With r2SCAN+rVV10, we obtain for CsTi₁₅AlSn₄Bi₄ [Amm2] a volumetric mass density of 6.55 g cm⁻³, a cohesive energy of 4.42 eV atom⁻¹ and a DOS at EF of 0.72 per eV per atom.

Calculations on the (001) face of CoAl₃ [C2/m] (NSP calculation) with DFT (r2SCAN) yield a specific surface energy of 1.72 J m⁻².

With DFT (r2SCAN), we obtain for NaSc₃Ga₄Zr₂N₁₀ [R3m] a volumetric mass density of 5.30 g cm⁻³, an energy above the convex hull of competing phases of 35 meV per atom, a cohesive energy of 5.55 eV atom⁻¹ and a DOS at EF of 0.05 per eV per atom.

With r2SCAN+rVV10, we obtain for La₇BiO₁₂ [R-3] an atomic volume of 18.1 A^3/atom.